DFT results

formula  space group  system  functional  remark  net μ_spin per cell [μB]  largest atomic spin magnetic moment [μB]
CuC2NH2Br  -  Te substitutional on Br (Te_Br) in a sheet, 25% Te substitution  DFT-LDA  doubtful  0.333  0.068
calcium arsenide CaAs2  No. 62  Ge substitutional on As (Ge_As) (7-fold site), 1/16 substitution  DFT-LDA  doubtful  0.243  0.026
L12 Pd3Sn  Pm-3m  Mn substituting for Sn, 1 in 8  optB86b-vdW  doubtful: the moment doesn't fit the electron count, so bands are partly filled on this k-mesh  5.236  3.994
SnSi2N4  No. 6  Ga substitutional on Si (Ga_Si) (site 3 of 4), 1/8 substitution  DFT (PBEsol)  doubtful: the moment doesn't fit the electron count, so bands are partly filled on this k-mesh  0.642  0.079
rubidium palladium copper fluoride RbPdCuF5  No. 74  neutral Pd vacancy defect (Vac_Pd), simulation box of 32 atoms  HISS  -  4  0.862
YScO3  Pnma  Nb substituting for Y, 25% Nb  optB88-vdW  -  1.998  1.475
NiBaSe2O8  No. 148  neutral native O interstitial (O_i), simulation box of 36 atoms  SOGGA11  -  6  1.628
yttrium scandium indium nitride YScIn2N4  No. 99  Hg substitutional on In (Hg_In) (site 1 of 2), 1/8 substitution  r2SCAN+rVV10  doubtful: the moment doesn't fit the electron count, so bands are partly filled on this k-mesh  0.834  0.160
β-MoMgO4  -  Cu substitutional on Mg (Cu_Mg) (site 1 of 2), 1/4 substitution  DFT-LDA  -  1  0.636
SiGe  No. 8  Mn substitutional on Si (Mn_Si) (next to 3 Ge and 1 Si), 1/18 substitution  HSE06 hybrid DFT  doubtful: the k-mesh, or the interpolation on it, may be too coarse  1  3.709
silver manganese selenide AgMnSe2  No. 164  neutral Se vacancy defect (Vac_Se), simulation box of 36 atoms  HSEsol  -  37.75  4.450
calcium vanadium oxide CaV2O6  No. 12  Cr substitutional on vanadium (Cr_V), 8.33% Cr substitution  WC  -  1  0.882